Computed values

HSE06 predicts that CoGe6Mg7O21 (P-1, triclinic) (closely spaced dopants) has a computed E_gap (HOMO-LUMO) of 3.216 eV, a total spin magnetic moment of the cell of 2 μ_B and a maximum local spin moment of 0.959 μ_B.
PBEsol gives Sb substituting for Te in AgInTe2 (I-42d) (1 in 16) a computed E_gap (HOMO-LUMO) of 0.000 eV.
HSE06 predicts that the V_Rh^{×} defect (next to 6 Rh and 8 Sc) in InRh5Sc4 (P4/mmm, tetragonal) (40 atoms per supercell) has a computed E_gap (HOMO-LUMO) of 0.000 eV.
PBEsol gives the Hf_Zr^{×} defect (next to 6 Se) in HfSe3TeZr (C2/m, monoclinic) (36 atoms per supercell) a computed E_gap (HOMO-LUMO) of 0.046 eV.
PBEsol gives Zr substituting for Ga (2-fold site) in FeGa3 (P42/mnm) (1 in 24) (remark: doubtful: the moment doesn't fit the electron count, so bands are partly filled on this k-mesh) a computed E_gap (HOMO-LUMO) of 0.000 eV.
PBEsol predicts that the V_As^{×} defect (site 3 of 8) in Al3As4Ga (Cm, monoclinic) (32 atoms per supercell) has a computed E_gap (HOMO-LUMO) of 0.000 eV.
PBEsol predicts that a neutral Te interstitial in Ge7S2SeTe4 (Cm) (42-atom cell) has a computed E_gap (HOMO-LUMO) of 0.000 eV.
LDA gives Ge substituting for Ga (site 2 of 6) in Ga6AlSb7 (Cm) (1 in 18) a computed E_gap (HOMO-LUMO) of 0.000 eV.
r2SCAN gives the C_N defect (site 3 of 4) in N7Nb5Ta2 (P-6m2, hexagonal) (14.3% C-doped) a computed E_gap (HOMO-LUMO) of 0.000 eV.
PBEsol predicts that a neutral Te interstitial in SnGe5Te6 (Cm) (36-atom cell) has a computed E_gap (HOMO-LUMO) of 0.184 eV.
r2SCAN predicts that the Ga_B defect in BCuHg2Se4 (I-4, tetragonal) (1 out of 5) has a computed E_gap (HOMO-LUMO) of 0.000 eV.
LDA predicts that CdHgSTe (I212121, orthorhombic) has a computed E_gap (HOMO-LUMO) of 0.018 eV.
CAM-B3LYP predicts that the V_Te^{×} defect (site 4 of 6) in Mo2STe3 (P3m1, trigonal) (36 atoms per supercell) has a computed E_gap (HOMO-LUMO) of 0.000 eV.
LDA predicts that the V_Sn^{×} defect in MgO3Sn2 (Pmmn, orthorhombic) (24 atoms per supercell) (remark: doubtful) has a computed E_gap (HOMO-LUMO) of 0.100 eV.
LDA predicts that the As_Si defect (site 2 of 3) in GeSi6 (I41/amd, tetragonal) (8.33% As-doped) has a computed E_gap (HOMO-LUMO) of 0.000 eV.
HSE06 gives the F_O defect (next to 1 Cr) in CrIn2O8Te (Cmmm, orthorhombic) (1 out of 16) a computed E_gap (HOMO-LUMO) of 2.026 eV, a total spin magnetic moment of the cell of 5 μ_B and a maximum local spin moment of 2.533 μ_B.